With DFT-PBEsol, we obtain for a (10-10) surface slab of HfNbCSn (ca. 8 Å thick, outermost tin exchanged for germanium) a work function Φ of 3.88 eV.
With DFT-PBEsol, we obtain for the Ta2W (0001) surface [P-3m1] (8.5-Å-thick slab) a work function Φ of 3.90 eV.
Calculations on the Fe8Si (101) surface [I4/mmm] (12.5-Å-thick slab) with DFT-HSE06 (remark: doubtful) yield a work function Φ of 3.93 eV.
Calculations on a (10-10) surface slab of Zr8NO2 (thickness: approx. 12 Å, indexing: ordered cell, substitution: S for outermost O) with HSEsol yield a work function Φ of 3.25 eV.
Calculations on the MgRh3In2 (10-10) surface [P-3m1] (15.5-Å-thick slab) with DFT-HSE06 yield a work function Φ of 4.26 eV.
With HSE03, we obtain for the FeCo3Ge (001) surface [Cmcm] (7.9-Å-thick slab) a work function Φ of 4.57 eV.
With r2SCAN+SOC, we obtain for the (100) surface of TiTaSi [P4/nmm] (10.7 Å film) a work function Φ of 4.09 eV.
Calculations on the (100) surface of NbSn2 [I4/mmm] (3.6 Å film) with DFT-r2SCAN yield a work function Φ of 4.35 eV.
With DFT-PBEsol, we obtain for the neptunium(III) chloride (0001) surface [P6_3/m] (10.5-Å-thick slab) (remark: doubtful) a work function Φ of 4.21 eV.
Calculations on the Co2Pd2Ni (11-20) surface [R3m] (7.8-Å-thick slab) with HSE12s (remark: doubtful: the run may have ended in a false, metastable or unconverged electronic or spin state) yield a work function Φ of 4.42 eV.
Calculations on a (100) film of ZrPd2Cu (about 8 Å thick ({110} on the underlying tetragonal axes)) with DFT (LDA) yield a work function Φ of 4.13 eV.
With DFT-PBEsol, we obtain for the Heusler YCu2In (110) surface (9.2-Å-thick slab) a work function Φ of 3.71 eV.